First-principles data

According to r2SCAN+rVV10, an S atom (in C2H5S; bonded to C, and to Si of the surface) of reacted EtSH (split into C2H5S (on Si) and H (on C)) on bare 4H-SiC(11-20) (surface coverage 0.93 nm⁻²) (remark: other products may be lower) has a r(S-C) of 1.83 Å, a d(S–Si_surf) of 2.15 Å and a vertical distance above the highest heavy atom of the adsorbate-free surface of 1.9 Å.